Computed values

Hf<sub>4</sub>Pt<sub>3</sub>Pd (Pm) by DFT (PBEsol) => Θ<sub>D</sub> (elastic) 239.9 K
BaAg<sub>2</sub>Sn<sub>3</sub> (P6/mmm) by SevenNet-l3i5 (machine-learned potential) => bulk modulus B<sub>0</sub> 48 GPa